First-principles data

Formula; Space group; Case; Method; Remark; Result; expt.
HfZrO4; P-4m2; +1.2% biaxial strain in the (001) plane; PBEsol; -; "unit-cell parameter a 3.612 angstrom; c 5.130 angstrom; density 8.280 g/cm^3; average nearest-neighbor distance 2.078 angstrom; shortest Zr–neighbor distance in the first coordination shell 2.084 angstrom; maximum first-shell bond length around zirconium 2.084 angstrom"; -
ordered In₀.₇₅Ga₀.₂₅Te; -; two-dimensional structure, +1.5% uniaxial strain along the shortest lattice vector; rSCAN; -; calculated direct gap Eg,dir 1.555 eV; -
CoFe₃N₄; No. 215; under biaxial strain of +1% in the (001) plane; OFR2; -; atomic volume 9.3 Å3/atom; -
SnNi₂Cu; No. 123; -; PET-OMat-S (machine-learned potential); -; "Hill shear modulus 56.90 GPa; E_Hill 151.2 GPa; elastic stiffness coefficient c11 209.4 GPa; elastic stiffness coefficient c12 104.6 GPa; elastic stiffness coefficient c13 125.3 GPa; elastic stiffness coefficient c33 192.0 GPa"; -
Y2Zr2O7; C2/m; -; optPBE-vdW; doubtful; mh* (harmonic average over directions) 1.805 m0; -
Sn₄AgAu; No. 123; -; r²SCAN; -; "density of states within about 0.4 eV of the Fermi energy 0.478 states/eV per atom; total-energy difference E − E_Imma 5.21 meV/atom"; -
PbAg₄; No. 166; -; PBEsol; -; E_form 0.14 eV/atom; -
Mo₈Ta; No. 139; under biaxial strain of +1.5% in the (100) plane; r²SCAN; -; atomic volume 16.2 Å3/atom; -
AgNiCoSb₄; No. 12; -; PBEsol; -; atomic volume 20.0 Å3/atom; -
NiFe₃; No. 71; under 2 GPa pressure; PBEsol; -; "⟨vF⟩ 2.664 10⁵ m/s; spin polarization near EF -54.03 %; maximum site-projected spin moment 2.599 μ_B"; -
cubic magnesium germanide; -; uniaxial ε_[001] = +2%, ε⊥ = 0; MN12-SX; -; "strong-absorption onset (α = 10 μm⁻¹) 1.652 eV; reflectance (589 nm) 52.59 %; real part of the complex refractive index at 589 nm 5.873; extinction coefficient κ (λ = 589 nm) 1.521; real part of the complex refractive index at 193 nm 0.446; extinction coefficient κ (λ = 193 nm) 1.949"; unstrained Mg2Ge (Fm-3m): refractive index = 3.9 (at 550 nm, approximate value)
ZnPb₃Te₄; No. 215; -; mBJ; -; calculated band gap 0.62 eV; -
Hf₃Si₃N₈; No. 5; under biaxial strain of -0.5% in the (001) plane; r²SCAN; -; calculated direct gap Eg,dir 2.207 eV; -
Bi₂PbS₄; No. 166; under biaxial strain of -3% in the (0001) plane; evGW@r2SCAN; -; calculated direct gap Eg,dir 1.409 eV; -
Cu₂PtSc₂; No. 139; -1.6% [110] uniaxial strain; r²SCAN; -; "unit-cell parameter a 3.298 angstrom; c 14.61 angstrom; density 8.611 g/cm^3; average nearest-neighbor distance 2.663 angstrom; shortest Pt–neighbor distance in the first coordination shell 2.797 angstrom; maximum first-shell bond length around platinum 3.298 angstrom"; -
zinc silicon arsenide; No. 33; -; HSE06; -; calculated direct gap Eg,dir 1.902 eV; ZnSiAs2 (I-42d): smallest direct gap = 2.12 eV (300 K, reflectance spectra)
ZnTe; P42/mnm; +4.5% shear strain between [110] and [001]; HSE06; -; calculated band gap 2.18 eV; unstrained ZnTe (phase not stated): band gap = 2.25 eV (direct, mainly room-temperature values)
Sc2CuInO5; P3m1; at 9 GPa; r²SCAN; -; "unit-cell parameter a 3.220 angstrom; c 11.29 angstrom; density 5.704 g/cm^3; average nearest-neighbor distance 2.072 angstrom; shortest O–neighbor distance in the first coordination shell 1.949 angstrom; maximum first-shell bond length around oxygen 2.382 angstrom"; -
NbWCN; P3m1; at 9 GPa; PBEsol; -; density of states within about 0.2 eV of the Fermi energy 0.447 states/eV per atom; -
Zn₂Hg₂SnS₅; No. 20; -; r²SCAN; -; atomic volume 24.5 Å3/atom; -
In₂Zr₃; No. 166; -; PBEsol; -; atomic volume 21.8 Å3/atom; -
CuIn₄O₇; No. 12; under 16 GPa pressure; HSE06; -; calculated band gap 0.00 eV; -
In₄Cu₄La₃; No. 217; -; r²SCAN; -; calculated band gap 0.00 eV; -
PtCoNi; P3m1; -; LDA; -; atomic volume 12.0 Å3/atom; -
PtNi3; I4/mmm; spins ferromagnetic; LDA; -; net magnetization 0.55 μB/atom; Ni0.75Pt0.25 (alloy): saturation moment per atom = 0.44 μB
AgSbGa₂S₅; -; two-dimensional structure; r²SCAN; doubtful; WF 3.81 eV; -
SnMg₆O₈; No. 225; under biaxial strain of -0.75% in the (001) plane; HSE06; -; electron effective mass 0.35 m0; -
Pb₆S₂SeTe₃; No. 47; under biaxial strain of -1.5% in the (001) plane; PBEsol; -; "elastic strain energy 4.214 meV/atom; average in-plane normal stress (+ tensile, − compressive) -1.504 GPa"; -
C₂Sb₂O₆S₂; No. 15; under 6 GPa pressure; HSE12s; -; calculated direct gap Eg,dir 2.439 eV; -
P₂S₂Te; No. 139; -; r2SCAN-L; -; atomic volume 20.2 Å3/atom; -
VNa₂AgSe₄; No. 121; lattice fixed to that of KNa₂VSe₄; HSE06; -; calculated band gap 1.26 eV; -
Ta₂Mg₂O₇; No. 12; -1% [100] uniaxial strain; mBJ; -; "strong-absorption onset (α = 10 μm⁻¹) 5.835 eV; reflectance (589 nm) 7.838 %; real part of the complex refractive index at 589 nm 1.778; extinction coefficient κ (λ = 589 nm) 0.000; real part of the complex refractive index at 193 nm 2.196; extinction coefficient κ (λ = 193 nm) 0.535"; -